First-principles data

Calculations on HfZrO4 (I41/a) with DFT-PBE yield a ⟨ε_∞⟩ of 5.318, a zero-frequency electronic refractive index (directional average) of 2.306 and an optical birefringence (extraordinary minus ordinary) of -0.114.
With DFT-PBE, we obtain for a neutral Pb vacancy in a sheet of PbO (36-atom cell) a total spin moment m_s of the cell of 2 μB and a maximum spin magnetic moment on a single atom of 0.121 μB.
With DFT-PBEsol, we obtain for chalcopyrite GaInP₂ an a of 5.663 Å, a c lattice constant of 11.23 Å, a mass density of 4.544 g cm⁻³, a mean nearest-neighbour (NN) spacing of 2.405 Å and a closest atom–atom distance of 2.362 Å.
With DFT-PBE, we obtain for Pb₄Se₃S (Pm3̄m) a volume per atom of 29.3 Å³ per atom.
Calculations on Cd₂Pb₃Se₅ (C2/m) with DFT-r2SCAN yield an a of 13.20 Å, a lattice parameter b of 6.065 Å, a c lattice constant of 9.377 Å, a mass density of 7.653 g cm⁻³, a mean nearest-neighbour (NN) spacing of 2.863 Å and an angle β between the conventional lattice vectors a and c of 134.1 deg.
Calculations on wurtzite GaSb (P6₃mc) with DFT-PBE yield an a of 4.381 Å and a c lattice constant of 7.220 Å.
Calculations on the neutral molybdenum vacancy (V_{Mo}) in Mo₂WSi₆ (C222) (36-atom host supercell, chemical potentials taken from the elemental phases) with PET-OMat-S (machine-learned potential) yield a formation energy of 2.88 eV.
Calculations on IrRu(112̄0) surface (R3̄m) (8.1 Å slab) with DFT-PBEsol yield an average DOS within approximately ±0.2 eV of the Fermi level of 1.279 states/eV per atom.